Computed values

amorphous oxide of In and Zn in the atomic ratio 5:1, In atom (bonded to 6 O; 3.83 Å from the defect) at an O vacancy (charge 0; the missing O was bonded to 2 In and 2 Zn; nearest metals In at 1.6 Å, Zn at 1.9 Å, In at 2.2 Å, Zn at 2.7 Å and In at 3.8 Å) / r2SCAN (remark: not checked against measurements; a learned potential made the glass; it may ionize in a larger cell; with the core hole its sign may differ) / In 1s binding energy shift in the initial-state approximation, relative to the In mean in the pristine film 0.07 eV / initial-state ΔBE(In 1s) vs. the same atom without the defect 0.06 eV
amorphous In-Ga-Zn oxide (In:Ga:Zn = 3:2:1), In atom (bonded to 6 O; 2.25 Å from the defect) at an O vacancy (charge +2; the missing O was bonded to 2 In, 1 Ga and 1 Zn; nearest metals In at 2.3 Å, In at 2.3 Å, Ga at 2.3 Å, Zn at 2.4 Å and Ga at 3.6 Å) / r2SCAN (remark: not checked against measurements; a learned potential made the glass; includes a lasting rearrangement of the glass; without the cell's charged background, about 0.2 eV higher per unit of positive charge; with the core hole its sign may differ) / In 1s binding energy shift in the initial-state approximation, relative to the In mean in the pristine film 0.23 eV / initial-state ΔBE(In 1s) vs. the same atom without the defect 0.07 eV
amorphous oxide of In and Ga in the atomic ratio 2:1, In atom (bonded to 6 O; 3.98 Å from the defect) at an O vacancy holding one H (charge -1; as H on metal; the missing O was bonded to 4 In; nearest metals In at 2.1 Å, In at 2.2 Å, In at 2.3 Å, In at 2.4 Å and Ga at 2.7 Å) / r2SCAN (remark: not checked against measurements; a learned potential made the glass; it may ionize in a larger cell; metals trap two of the electrons, and in HSE06 such forms are almost never as stable as charge +1; without the cell's charged background, about 0.2 eV higher per unit of positive charge; with the core hole its sign may differ) / In 1s binding energy shift in the initial-state approximation, relative to the In mean in the pristine film -0.14 eV / initial-state ΔBE(In 1s) vs. the same atom without the defect -0.07 eV
amorphous In-Ga oxide (In:Ga = 1:1), In atom (bonded to 5 O; to 6 O without the defect; 3.91 Å from the defect) at interstitial H (charge +1; as a hydroxyl; nearest metals In at 2.5 Å, In at 2.6 Å, In at 2.7 Å, Ga at 2.8 Å and Ga at 2.8 Å) / r2SCAN (remark: not checked against measurements; a learned potential made the glass; includes a lasting rearrangement of the glass; without the cell's charged background, about 0.2 eV higher per unit of positive charge; with the core hole its sign may differ) / In 1s binding energy shift in the initial-state approximation, relative to the In mean in the pristine film 0.36 eV / initial-state ΔBE(In 1s) vs. the same atom without the defect 0.20 eV
amorphous In-Ga oxide (In:Ga = 3:1), In atom (bonded to 6 O; to 7 O without the defect; 3.25 Å from the defect) at an O vacancy with one H 3.7 Å away (charge -1; as H on metal; the missing O was bonded to 2 In and 1 Ga; the metals nearest to the vacant site are In at 2.0 Å, In at 2.0 Å, In at 3.4 Å, In at 3.4 Å and In at 3.5 Å) / r2SCAN (remark: not checked against measurements; a learned potential made the glass; metals trap two of the electrons, and in HSE06 such forms are almost never as stable as charge +1; without the cell's charged background, about 0.2 eV higher per unit of positive charge; with the core hole its sign may differ) / In 1s binding energy shift in the initial-state approximation, relative to the In mean in the pristine film 0.05 eV / initial-state ΔBE(In 1s) vs. the same atom without the defect -0.08 eV
amorphous In-Ga-Zn oxide (In:Ga:Zn = 4:1:1), In atom (bonded to 6 O; 3.62 Å from the defect) at interstitial H (charge -1; as H on metal; nearest metals In at 1.8 Å, In at 3.1 Å, In at 3.4 Å, In at 3.5 Å and In at 3.5 Å) / r2SCAN (remark: not checked against measurements; a learned potential made the glass; usually not the lowest form at this charge; without the cell's charged background, about 0.2 eV higher per unit of positive charge; with the core hole its sign may differ) / In 1s binding energy shift in the initial-state approximation, relative to the In mean in the pristine film 0.11 eV / initial-state ΔBE(In 1s) vs. the same atom without the defect 0.00 eV
amorphous In-Zn oxide (In:Zn = 1:3), In atom (bonded to 5 O; to 6 O without the defect; 2.36 Å from the defect) at an O vacancy (charge +2; the missing O was bonded to 2 In and 2 Zn; nearest metals In at 2.4 Å, In at 2.5 Å, Zn at 2.5 Å, Zn at 2.9 Å and Zn at 2.9 Å) / r2SCAN (remark: not checked against measurements; a learned potential made the glass; without the cell's charged background, about 0.2 eV higher per unit of positive charge; with the core hole its sign may differ) / In 1s binding energy shift in the initial-state approximation, relative to the In mean in the pristine film 0.37 eV / initial-state ΔBE(In 1s) vs. the same atom without the defect 0.27 eV
amorphous 3:1:1 indium-gallium-zinc oxide, In atom (bonded to 4 O and 1 H; to 5 O without the defect; 2.11 Å from the defect) at an O vacancy holding one H (charge -1; as H on metal; the missing O was bonded to 4 In; nearest metals In at 2.2 Å, In at 2.3 Å, In at 2.5 Å, In at 2.6 Å and Ga at 3.5 Å) / r2SCAN (remark: not checked against measurements; a learned potential made the glass; it may ionize in a larger cell; metals trap two of the electrons, and in HSE06 such forms are almost never as stable as charge +1; without the cell's charged background, about 0.2 eV higher per unit of positive charge; with the core hole its sign may differ) / In 1s binding energy shift in the initial-state approximation, relative to the In mean in the pristine film 0.68 eV / initial-state ΔBE(In 1s) vs. the same atom without the defect 0.36 eV
amorphous In-Zn oxide (In:Zn = 1:1), In atom (neighbours O at 2.09, 2.11, 2.22, 2.25, 2.27 and 2.47 Å; nearest metal Zn at 3.12 Å; 3.2 Å from the defect) at interstitial H (charge +1; as a hydroxyl; nearest metals In at 2.6 Å, Zn at 2.6 Å, In at 2.6 Å, In at 2.7 Å and In at 3.2 Å) / r2SCAN (remark: not checked against measurements; a learned potential made the glass; without the cell's charged background, about 0.2 eV higher per unit of positive charge; with the core hole its sign may differ) / In 1s binding energy shift in the initial-state approximation, relative to the In mean in the pristine film 0.23 eV / initial-state ΔBE(In 1s) vs. the same atom without the defect 0.75 eV
amorphous oxide of In and Zn in the atomic ratio 2:1, In atom (bonded to 5 O; 3.72 Å from the defect) at interstitial H (charge -1; as H on metal; nearest metals In at 1.7 Å, Zn at 1.8 Å, In at 2.1 Å, In at 3.3 Å and In at 3.4 Å) / r2SCAN (remark: not checked against measurements; a learned potential made the glass; usually not the lowest form at this charge; without the cell's charged background, about 0.2 eV higher per unit of positive charge; with the core hole its sign may differ) / In 1s binding energy shift in the initial-state approximation, relative to the In mean in the pristine film 0.17 eV / initial-state ΔBE(In 1s) vs. the same atom without the defect -0.08 eV
amorphous oxide of In and Zn in the atomic ratio 1:2, In atom (bonded to 6 O; 3.78 Å from the defect) at an O vacancy holding two H (charge 0; as two H on metals; the missing O was bonded to 2 In and 2 Zn; nearest metals Zn at 1.9 Å, In at 2.4 Å, Zn at 2.6 Å, In at 2.8 Å and Zn at 3.0 Å) / r2SCAN (remark: not checked against measurements; a learned potential made the glass; with the core hole its sign may differ) / In 1s binding energy shift in the initial-state approximation, relative to the In mean in the pristine film 0.02 eV / initial-state ΔBE(In 1s) vs. the same atom without the defect 0.05 eV
amorphous 2:1:1 indium-gallium-zinc oxide, In atom (bonded to 5 O; 3.07 Å from the defect) at interstitial H (charge +1; as a hydroxyl; nearest metals Ga at 2.4 Å, Ga at 2.6 Å, Ga at 2.8 Å, In at 3.1 Å and Zn at 3.1 Å) / r2SCAN (remark: not checked against measurements; a learned potential made the glass; without the cell's charged background, about 0.2 eV higher per unit of positive charge; with the core hole its sign may differ) / In 1s binding energy shift in the initial-state approximation, relative to the In mean in the pristine film -0.23 eV / initial-state ΔBE(In 1s) vs. the same atom without the defect 0.06 eV
amorphous oxide of In and Ga in the atomic ratio 1:5, In atom (bonded to 5 O; 3.80 Å from the defect) at interstitial H (charge -1; as H on metal; nearest metals In at 1.8 Å, Ga at 2.5 Å, Ga at 2.7 Å, Ga at 2.9 Å and Ga at 3.0 Å) / r2SCAN (remark: not checked against measurements; a learned potential made the glass; usually not the lowest form at this charge; without the cell's charged background, about 0.2 eV higher per unit of positive charge; with the core hole its sign may differ) / In 1s binding energy shift in the initial-state approximation, relative to the In mean in the pristine film -0.23 eV / initial-state ΔBE(In 1s) vs. the same atom without the defect 0.05 eV
amorphous 1:4:1 indium-gallium-zinc oxide, In atom (bonded to 6 O; 3.01 Å from the defect) at interstitial H (charge -1; as a hydroxyl; nearest metals Ga at 2.5 Å, Zn at 2.7 Å, In at 2.7 Å, Ga at 3.0 Å and In at 3.0 Å) / r2SCAN (remark: not checked against measurements; a learned potential made the glass; it may ionize in a larger cell; metals trap two of the electrons, and in HSE06 such forms are almost never as stable as charge +1; includes a lasting rearrangement of the glass; without the cell's charged background, about 0.2 eV higher per unit of positive charge; with the core hole its sign may differ) / In 1s binding energy shift in the initial-state approximation, relative to the In mean in the pristine film -0.15 eV / initial-state ΔBE(In 1s) vs. the same atom without the defect -0.14 eV
amorphous In-Ga oxide (In:Ga = 1:2), In atom (bonded to 5 O; 3.45 Å from the defect) at an O vacancy (charge 0; the missing O was bonded to 2 In and 2 Ga; nearest metals In at 1.8 Å, Ga at 2.1 Å, Ga at 2.1 Å, In at 2.6 Å and Ga at 3.3 Å) / r2SCAN (remark: not checked against measurements; a learned potential made the glass; with the core hole its sign may differ) / In 1s binding energy shift in the initial-state approximation, relative to the In mean in the pristine film 0.51 eV / initial-state ΔBE(In 1s) vs. the same atom without the defect 0.50 eV
amorphous 2:1:2 indium-gallium-zinc oxide, In atom (bonded to 5 O; to 6 O without the defect; 2.72 Å from the defect) at an O vacancy (charge 0; the missing O was bonded to 2 In, 1 Ga and 1 Zn; nearest metals Zn at 1.5 Å, Ga at 1.6 Å, In at 2.7 Å, In at 2.7 Å and Zn at 3.2 Å) / r2SCAN (remark: not checked against measurements; a learned potential made the glass; with the core hole its sign may differ) / In 1s binding energy shift in the initial-state approximation, relative to the In mean in the pristine film -0.11 eV / initial-state ΔBE(In 1s) vs. the same atom without the defect 0.16 eV